Compound & Space group & Method & Remark & Result & experiment \\
\hline
titanium trichloride (TiCl$_{3}$) & C2/m & GGA-PBE & - & magnetic moment 0.2 Bohr magnetons per atom & - \\
barium magnesium bismuth oxide Ba$_{2}$Mg$_{2}$Bi$_{2}$O & I4/mmm & r2SCAN+rVV10 & - & G 26 GPa; modulus of elasticity in tension 64 GPa & - \\
indium fluoride (InF$_{3}$) & R$\bar{3}$c & GGA-PBE & - & mass density 4.34 g/cm^3; energy relative to competing phases -1651 meV atom⁻¹; cohesive energy per atom 3.94 eV per atom & density = 4.39 g/cm³ (hexagonal, 298 K), cohesive energy = 4.31 eV per atom (heats of formation) \\
NaBaBi intermetallic & P$\bar{6}$2m & HSE & - & calculated smallest direct band-gap energy E$_{g}$,dir 0.84 eV; mass density 5.51 g/cm^3; energy relative to competing phases -77 meV atom⁻¹ & - \\
rubidium tetrafluoroaurate (RbAuF$_{4}$) & I4/mcm & HSEsol & - & calculated smallest direct band-gap energy E$_{g}$,dir 4.90 eV; mass density 5.27 g/cm^3; energy relative to competing phases -120 meV atom⁻¹ & density = 5.25 g/cm³ (KBrF4 type, powder, X-ray density) \\
SnBiBaTlTe$_{5}$ & Cmc2$_{1}$ & HSE & - & calculated smallest direct band-gap energy E$_{g}$,dir 0.31 eV & - \\
niobium oxytrifluoride (NbOF$_{3}$) & C2 & r2SCAN+rVV10 & - & binding energy E$_{b}$ between chains 189 meV/Å; interchain E$_{b}$ (no vdW correction) 69 meV/Å & - \\
Ca2Pd6Cu11 & R-3m & r²SCAN & - & magnetic moment 0.0 Bohr magnetons per atom & - \\
nickel vanadium bromide NiV$_{2}$Br$_{6}$ & P2/m & r2SCAN+rVV10 & - & cell volume per atom 24 Å3/atom & - \\
cesium copper cadmium telluride CsCuCdTe$_{2}$ & Cmme & r2SCAN+rVV10 & - & ΔE$_{f}$ -0.6 eV per atom & - \\
rubidium radium bromide RbRaBr$_{3}$ & Pnma & r²SCAN & - & ΔE$_{f}$ -2.3 eV per atom & - \\
Li2AuSn & F-43m & r²SCAN & - & magnetic moment 0.0 Bohr magnetons per atom & - \\
rubidium platinum germanide Rb$_{4}$PtGe$_{4}$ & I$\bar{4}$ & GGA-PBE & - & magnetic moment 0.0 Bohr magnetons per atom & - \\
P$_{5}$N$_{5}$Br$_{10}$ & P1 & r2SCAN+rVV10 & - & magnetic moment 0.0 Bohr magnetons per atom & - \\
HfIr3B2 & P6/mmm & r²SCAN & - & cell volume per atom 13 Å3/atom & - \\
potassium cobalt oxide K$_{2}$CoO$_{3}$ & C2/m & HSE & - & calculated smallest direct band-gap energy E$_{g}$,dir 2.99 eV; mass density 2.93 g/cm^3 & - \\
TaWNi$_{3}$Ir$_{3}$ intermetallic & Pm & r²SCAN & - & cell volume per atom 13 Å3/atom & - \\
FeF4 & I4/mmm & r2SCAN+U & - & ΔE$_{f}$ -2.1 eV per atom & - \\
erbium gold chloride Er$_{2}$AuCl$_{7}$ & C2 & HSE & 4f levels left out & calculated band-gap energy 4.8 eV & - \\
rubidium potassium beryllium arsenide Rb$_{2}$K$_{2}$BeAs$_{2}$ & R$\bar{3}$m & DD-RSH-CAM with spin-orbit coupling & - & calculated band-gap energy 2.3 eV & - \\
lithium magnesium vanadium hydride Li$_{2}$MgVH$_{6}$ & R3 & r²SCAN & - & magnetic moment 0.3 Bohr magnetons per atom & - \\
barium silver phosphide BaAgP & I4$_{1}$md & HSE & - & calculated band-gap energy 0.8 eV & - \\
Co3Ni2Zn & P4/mmm & r²SCAN & - & cell volume per atom 11 Å3/atom & - \\
sodium barium thorium arsenide NaBa$_{2}$ThAs$_{3}$ & Cc & r2SCAN+rVV10 & - & mass density 5.98 g/cm^3; cohesive energy per atom 4.27 eV per atom & - \\